Calculated properties

We ran r2SCAN meta-GGA on cleavage on the (110) plane of Ir (iridium) (No. 225) (remark: this method missed its lab check; r2SCAN probably overstates the clean faces' magnetism; leaves out plastic flow and lattice trapping) and found that its mode I critical stress intensity factor from the Griffith criterion, minimized over crack-front directions is 1.94 MPa m^0.5 and its maximum Griffith mode-I fracture toughness over crack-front directions is 2.02 MPa m^0.5.

We ran r2SCAN meta-GGA on cleavage on the (111) plane of Pb (Fm-3m) (remark: this method missed its lab check; leaves out plastic flow and lattice trapping) and found that its mode I critical stress intensity factor from the Griffith criterion, minimized over crack-front directions is 0.146 MPa m^0.5 and its maximum Griffith mode-I fracture toughness over crack-front directions is 0.151 MPa m^0.5.

We ran r2SCAN meta-GGA on cleavage on the (211) plane of TiC (Fm-3m) (remark: this method missed its lab check; may depend on the slab's thickness; r2SCAN probably overstates the clean faces' magnetism; the clean faces are a reconstruction, which may need heat to form; leaves out plastic flow and lattice trapping) and found that its mode I Griffith fracture toughness is 1.77 MPa m^0.5.